Simulation summary

Formula; Symmetry; System; Theory; Remark; Result
Mo(110), with half a layer of O in threefold hollows (2×1); -; "C atom (bonded to H and 2 C; one of 3 alike) of intact adsorbed pyridine, coverage 0.89 per nm²"; PBEsol ΔSCF on r2SCAN+rVV10 geometries; not checked against measurements; core-level C 1s binding-energy shift (relative to C bonded to H and 2 C in gaseous pyridine, a mean over 3 such atoms, after adding the adsorbate-free surface's work function) -1.08 eV
non-crystalline HfO2 carrying 6.7 OH per nm² of surface; -; "Cl atom (bonded to Si, and to Hf of the surface; one of 2 alike) of intact adsorbed SiMeCl3, θ = 0.84 nm⁻²"; PBEsol ΔSCF on r2SCAN+rVV10 geometries; "not checked against measurements; one small patch, and a learned potential made the glass; at best metastable, as a reacted form is lower; a bond of the surface opens"; core-level Cl 2p3/2 binding-energy shift (relative to Cl bonded to Si in gaseous SiMeCl3) -2.86 eV
Ta(110) whose terrace holds 4.9 Cl atoms per nm²; -; etch step *TaOCl2 + *Cl → TaOCl3(g) (the Ta is an adatom, and takes Cl from the terrace), 1.23 nm² slab cell; transition-state theory on RPBE//r2SCAN+rVV10; "not checked against measurements; a higher saddle may lie on the way; the products lie above the transition state"; "log10 of the rate constant for crossing the barrier (in s⁻¹) at 25 °C 3.4; log10 of the rate constant for crossing the barrier (in s⁻¹) at 250 °C 7.5; log10 of the rate constant for crossing the barrier (in s⁻¹) at 600 °C 9.7"
adsorbed niobium cluster of 6 atoms on clean ZrN(100); -; unreacted with the surface; r2SCAN+rVV10; "this method missed its lab check; the program warned about an electronic state"; E_upright/heaped − E_flat 1.05 eV
amorphous indium gallium zinc oxide with an atomic ratio of In:Ga:Zn = 1:2:1; -; "Ga atom (neighbours O at 1.84, 1.85 and 1.86 Å; H at 1.62 Å; nearest metal Zn at 3.00 Å; 1.62 Å from the defect) at an O vacancy holding two H (charge +2; as one H on metal and a hydroxyl; the missing O was bonded to 2 Ga and 1 Zn; nearest metals Ga at 1.7 Å, Zn at 2.1 Å, Ga at 2.9 Å, Ga at 3.1 Å and Zn at 3.3 Å)"; r2SCAN meta-GGA; "not checked against measurements; a learned potential made the glass; includes a lasting rearrangement of the glass; without the cell's charged background, about 0.2 eV higher per unit of positive charge; with the core hole its sign may differ"; "initial-state chemical shift of the Ga 1s binding energy from its mean in the defect-free film 0.19 eV; initial-state chemical shift of the Ga 1s XPS binding energy from the same atom's defect-free value 0.30 eV"
ZnTe (F-43m) with As on 3.12% of the Te sites (5.6×10²⁰ cm⁻³); -; periodic array of neutral dopants, at the undoped r2SCAN+rVV10 lattice, no spin-orbit coupling; TASK on r2SCAN geometries; not checked against measurements; VBM position above EF in the charged, jellium-compensated undoped cell with the same hole count 0.164 eV
α-cristobalite SiO2(101) surface with 4.9 single silanol groups/nm²; -; "reaction In-O-H* + TiCl4 → In-O-TiCl3* + HCl (next cycle's ligand exchange; following O-H* + InMe3 → O-InMe2* + CH4 and then O-InMe2* + H2O → O-InMe(OH)* + CH4 and then O-InMe(OH)* + H2O → O-In(OH)2* + CH4; the grafted In is bonded to one O and one OH of the surface), A_cell = 1.63 nm²"; r2SCAN+rVV10; "other bonds change too; the starting surface has a lower form; charges from the smooth valence density"; "transition-state Bader charge of the reacting oxygen atom -1.20 e; transition-state Bader charge of the reacting hydrogen atom 0.58 e; transition-state Bader charge of the reacting titanium atom 2.07 e; transition-state Bader charge of the reacting chlorine atom -0.64 e"
adsorbate-free anatase TiO2(101); -; "reaction SiCl3* → SiCl2* + Cl* (further dissociation; following Si2Cl6 → SiCl3* + SiCl3*; the grafted Si is bonded to one O of the surface; SiCl3 = trichlorosilyl), in-plane supercell area 1.16 nm²"; r2SCAN+rVV10; other bonds change too; zero-point vibrational correction to Ea, from the start of the path -0.02 eV
α-quartz germanium dioxide; -; P–Hf defect pair (P_Ge–Hf_Ge), defect charge of +1; r2SCAN meta-GGA; such values missed their lab check; "O 1s binding energy shift relative to defect-free bulk in the initial-state approximation (single atom 0.7 Å from the defect centre) 1.03 eV; O 1s binding energy shift relative to defect-free bulk in the initial-state approximation (single atom 2.1 Å from the defect centre) 1.51 eV; O 1s binding energy shift relative to defect-free bulk in the initial-state approximation (single atom 2.6 Å from the defect centre) 0.10 eV; O 1s binding energy shift relative to defect-free bulk in the initial-state approximation (single atom 2.7 Å from the defect centre) 1.58 eV; O 1s binding energy shift relative to defect-free bulk in the initial-state approximation (single atom 2.8 Å from the defect centre) 0.92 eV; initial-state O 1s BE shift vs. pristine bulk (one atom at 2.9 Å from the defect center, lower-valued of 2 distinct environments there) 0.09 eV"
wurtzite gallium nitride; -; Zn–Li defect pair (Zn_Ga–Li_Ga), spin magnetic moments of 1 and 0 μB in charge states -2 and -3, respectively; r2SCAN meta-GGA; "the pair isn't bound at some charges; such values missed their lab check"; photoluminescence linewidth at 0 K for recombination of a valence-band hole with the defect in charge state -3 0.33 eV
a regular As-As bond near the interface of Al2O3 on As-terminated GaAs(001); -; 1.0 Å into the GaAs from interface 1, the upper As-terminated (001) face of GaAs against Al2O3, total charge 0, reaction: As-As + NH3 → As-NH2 + H-As; r2SCAN meta-GGA; "one path at one site in one model; not checked against measurements"; activation barrier in the forward direction 1.96 eV
amorphous In-Zn oxide (In:Zn = 1:5); -; "In atom (with a share of the trapped electrons; neighbours O at 2.13, 2.17 and 2.35 Å; nearest metal Zn at 2.64 Å; 2.64 Å from the defect) at interstitial H (charge -1; as a hydroxyl; nearest metals Zn at 2.2 Å, Zn at 2.3 Å, Zn at 2.4 Å, Zn at 2.4 Å and Zn at 2.5 Å)"; r2SCAN meta-GGA; "such values missed their lab check, which had only other elements; a learned potential made the glass; metals trap two of the electrons, and in HSE06 such forms are almost never as stable as charge +1; includes a lasting rearrangement of the glass"; "C_Q(¹¹⁵In) -408 MHz; quadrupolar asymmetry 0.22"
HCOOH(ads) → HCO(ads) + OH(ads) on O-covered Ru(0001), initial O coverage 9.8 atoms nm⁻²; -; slab cell with a surface area of 1.02 nm²; rev-vdW-DF2; "this method missed its lab check on clean surfaces' barriers; the barrier may be too high, as the path starts above the reactants' lowest state; the layer rearranges into a higher form than its reference, and a lower one may exist; any barrier to entering the layer is left out"; saddle-point energy with respect to the gaseous reactant -0.06 eV
fluorinated silicate glass (SiOF) containing 7 at.% F (Si36F8O68 cell); -; reaction Si-F + H2S → Si-SH + HF of one molecule with one Si-F bond, for one representative 1.58 Å bond, attacked Si with Si–F 1.58 Å and Si–O 1.60, 1.62 and 1.62 Å, leaving F bonded to 1 Si; PBE0-D3(BJ) on r2SCAN+rVV10 geometries; "not checked against measurements; the glass is a bond-switching model"; initial-state energy (molecule next to the bond) referenced to the free gas and the bare glass -0.45 eV
amorphous In-Ga-O with In:Ga = 1:1; -; "O atom (bonded to 2 In and 1 Ga; to 2 In and 2 Ga without the defect; 2.78 Å from the defect) at an O vacancy holding two H (charge 0; as two H on metals; the missing O was bonded to 3 In and 1 Ga; nearest metals In at 1.9 Å, In at 2.1 Å, Ga at 2.4 Å, In at 2.5 Å and In at 3.9 Å)"; r2SCAN meta-GGA; "not checked against measurements; a learned potential made the glass; with the core hole its sign may differ"; "initial-state chemical shift of the O 1s binding energy from its mean in the defect-free film 0.02 eV; initial-state chemical shift of the O 1s XPS binding energy from the same atom's defect-free value -0.12 eV"
amorphous In-Ga-O with In:Ga = 1:2; -; "Ga atom (bonded to 4 O; 3.82 Å from the defect) at an O vacancy (charge 0; the missing O was bonded to 1 In and 2 Ga; nearest metals Ga at 1.5 Å, In at 1.5 Å, Ga at 2.5 Å, Ga at 3.3 Å and In at 3.4 Å)"; LAK on r2SCAN geometries; "such values missed their lab check; a learned potential made the glass"; ⁷¹Ga quadrupole coupling constant (C_Q) 10.7 MHz
amorphous In-Zn-O with In:Zn = 2:1; -; O atom (bonded to 3 In and 1 Zn at 1.95 to 2.26 Å), non-defective cell, melt-quench realization 5; LAK on r2SCAN geometries; "such values missed their lab check; a learned potential made the glass"; ¹⁷O quadrupole coupling constant (C_Q) -2.02 MHz
LaAlO3 in non-crystalline form; -; reaction La-O + HBr → La-Br + H-O of one molecule with one La-O bond, at one 2.32 Å bond picked for a low product, with the attacked La bonded to 6 O, and the leaving O to 4 La at angles of 108°, 112° and 126° to the bond, in the product; r2SCAN+rVV10; "a learned potential made the glass; other bonds change too; the molecule falls apart with no barrier; the attacked bond doesn't fully break"; "Bader charge on the attacked La atom 2.16 e; Bader effective charge of the departing O atom -1.39 e; atoms-in-molecules (AIM) net charge of the molecule's bromine -0.70 e; partial charge (Bader) on the transferred H 0.62 e"
amorphous In-Ga-Zn oxide (In:Ga:Zn = 3:2:1); -; "O atom (bonded to 3 In; 3.71 Å from the defect) at an O vacancy (charge 0; the missing O was bonded to 2 In, 1 Ga and 1 Zn; nearest metals Zn at 1.5 Å, Ga at 1.7 Å, In at 2.2 Å, In at 2.7 Å and In at 3.2 Å)"; LAK on r2SCAN geometries; "such values missed their lab check; a learned potential made the glass"; ¹⁷O quadrupole coupling constant (C_Q) 4.77 MHz
the gas-phase reaction Hf(CH3O)(MeCp)2(CH3) + cyclo[CH2SiH2CH2SiH2] → Hf(CH2SiH2CH2SiH2OCH3)(MeCp)2(CH3); -; "second reactant: a molecular model of a carbosilane ring of two Si; surface modeled: a low-k organosilicate"; ωB97X-D3(BJ); -; "d(Hf-O) for the reacting bond of reactant 1 1.95 Å; Mayer bond order of the first reactant's reacting hafnium–oxygen bond 1.03; q(Hf) (Hirshfeld, reactant 1) 0.56 e; Si–C interatomic distance for the bond undergoing reaction in the second reactant 1.89 Å; MBO of the reacting Si–C bond in reactant 2 1.03; second reactant's Hirshfeld charge on the reaction-site silicon atom 0.34 e"
monoclinic HfO2(010) sandwiched between TiN(001) electrodes with an excess of 3.7 O atoms/nm²; -; "Hf atom (bonded to 5 O at 1.94 to 2.25 Å and 1 H at 2.21 Å; bonded to the added H; 3.0 Å into the monoclinic HfO2(010) from the electrode's outer plane) at H on O's site (2.0 Å into the monoclinic HfO2(010) from the electrode's outer plane) in a stack"; PBEsol ΔSCF on r2SCAN geometries; "atoms' shifts narrowly missed their lab check; one small model of the interface; the oxide's binding energies are probably too high"; shift in Hf 4f core-electron binding energy (CEBE) on going from HfF4 gas (vacuum-level zero) to the solid (Fermi-level zero) -8.57 eV
antipolar Pbca Hf0.5Zr0.5O2 co-doped with 6.25% Al on the cation sublattice and 3.12% Cl on the anion sublattice; -; 0 GPa, Hf15Zr15Al2O62Cl2 quasirandom supercell, single configuration; DFT-LDA; not checked against measurements; "short lattice constant of the pseudocubic cell 4.962 Å; second-longest pseudocubic lattice parameter 5.027 Å; longest cell edge in the pseudocubic setting 5.217 Å"
trigonal ditantalum nitride (Ta2N); P-31m; Br bound to the Ta vacancy, Br with 7 Ta and 4 N neighbors; r2SCAN meta-GGA; -; "lowest of the three local vibrational mode energies of Br (host atoms fixed) 17 meV; intermediate ħω of the three localized Br modes in a rigid host lattice 27 meV; highest Br vibrational frequency ħω in the rigid-lattice approximation 28 meV"
near-interface N_O plus H in an a-Al2O3/a-InGaZnO4 stack; -; a-InGaZnO4 side of interface 1, d = 0.2 Å; HSE06 hybrid DFT; "one site in one model; the passivant doesn't stay bonded at the defect; its depth differs with its charge"; "total spin magnetization in charge state +5 1 Bohr magnetons; Hirshfeld spin population of the most spin-polarized atom, N, charge state +5 0.55 Bohr magnetons"